Simulation summary

Calculations on Li3SbS3 [Pna21, No. 33] with r2SCAN (remark: signs depend on the cell's orientation) yield a d15 coefficient of 1.3 pC/N, a d24 coefficient of -6.5 pC/N, a d31 coefficient of 7.6 pC/N, a d32 coefficient of -1.0 pC/N and a d33 coefficient of -6.9 pC/N. Calculations on PdTiO4 [Cmmm, No. 65] (calculated at 600 K) with r2SCAN yield a κL ∥ a (within one 100 nm grain) of 4.9 W/(m K), a b-axis κph within one 100 nm crystallite of 4.8 W/(m K) and a single-grain lattice thermal conductivity κl (c axis, 100 nm grain) of 10 W/(m K).